Simulation summary

Formula & Symmetry & Method & Remark & Result & measured \\
\hline
In$_{2}$Al$_{3}$P$_{2}$Sb$_{3}$ & R3m & r2SCAN meta-GGA & - & D$_{calc}$ 4.397 g/cm^3; average nearest-neighbour interatomic distance 2.557 Å; a-axis lattice constant 4.279 Å; length of lattice vector c 52.70 Å; average distance from the P site to its 4 nearest neighbors 2.548 Å & - \\
Al$_{7}$GaC$_{2}$O$_{8}$ & Cm & r2SCAN meta-GGA & - & D$_{calc}$ 3.025 g/cm^3; average nearest-neighbour interatomic distance 1.809 Å; a-axis lattice constant 8.578 Å; lattice constant b 5.757 Å; length of lattice vector c 9.127 Å; β (conventional cell) 90.16 deg & - \\
W3Mo & P4/nmm & r2SCAN meta-GGA & - & D$_{calc}$ 16.97 g/cm^3; average nearest-neighbour interatomic distance 2.739 Å; a-axis lattice constant 3.164 Å; length of lattice vector c 12.66 Å; average W-site bond length (first coordination sphere) 2.882 Å & - \\
YLuCo$_{2}$C$_{2}$ & Fmmm & r2SCAN meta-GGA & - & D$_{calc}$ 7.650 g/cm^3; average nearest-neighbour interatomic distance 2.023 Å; a-axis lattice constant 7.224 Å; lattice constant b 7.224 Å; length of lattice vector c 13.50 Å; mean bond length at the Y site for 4-fold coordination 2.489 Å & - \\
Ta$_{2}$Te$_{3}$Se & P$\bar{3}$m1 & r²SCAN+D3(BJ) & - & D$_{calc}$ 8.740 g/cm^3; average nearest-neighbour interatomic distance 2.707 Å; a-axis lattice constant 7.259 Å; length of lattice vector c 6.859 Å; mean bond length at the Se site for 3-fold coordination 2.600 Å; mean bond length at the Te site for 3-fold coordination 2.785 Å & - \\
ZrSc$_{5}$C$_{3}$ & Cm & r2SCAN meta-GGA & - & D$_{calc}$ 3.697 g/cm^3; average nearest-neighbour interatomic distance 2.266 Å; a-axis lattice constant 5.774 Å; lattice constant b 9.998 Å; length of lattice vector c 5.808 Å; β (conventional cell) 109.4 deg & - \\
Ba$_{4}$In$_{5}$GaSi$_{2}$ & Imm2 & r2SCAN meta-GGA & doubtful: two programs disagree under PBEsol & D$_{calc}$ 5.298 g/cm^3; mean bond length at the Ga site for 3-fold coordination 2.617 Å & - \\
Ba$_{2}$BO$_{3}$Cl & P$\bar{3}$m1 & HSE06 hybrid DFT & - & D$_{calc}$ 4.364 g/cm^3; average nearest-neighbour interatomic distance 2.028 Å; a-axis lattice constant 5.489 Å; length of lattice vector c 10.76 Å; mean bond length at the Cl site for 5-fold coordination 3.289 Å & - \\
In$_{3}$TeIS & P3m1 & DFT (PBEsol) & - & D$_{calc}$ 6.020 g/cm^3; average nearest-neighbour interatomic distance 3.003 Å; a-axis lattice constant 4.223 Å; length of lattice vector c 11.27 Å; average distance from the I site to its 6 nearest neighbors 3.318 Å & - \\
Ga$_{3}$Al$_{3}$P$_{2}$Sb$_{4}$ & P3m1 & r2SCAN meta-GGA & - & D$_{calc}$ 4.449 g/cm^3; average nearest-neighbour interatomic distance 2.514 Å; a-axis lattice constant 4.178 Å; length of lattice vector c 20.72 Å; average distance from the Sb site to its 4 nearest neighbors 2.620 Å & - \\
BaMgPH & P3m1 & r2SCAN meta-GGA & - & D$_{calc}$ 3.776 g/cm^3; average nearest-neighbour interatomic distance 2.252 Å; a-axis lattice constant 4.409 Å; length of lattice vector c 5.058 Å; average distance from the P site to its 3 nearest neighbors 2.573 Å & - \\
SrTl & Pm$\bar{3}$m & DFT (PBEsol) & - & D$_{calc}$ 7.436 g/cm^3; average nearest-neighbour interatomic distance 3.486 Å; a-axis lattice constant 4.025 Å; average distance from the Tl site to its 8 nearest neighbors 3.486 Å & a = 4.024 Å (CsCl type) \\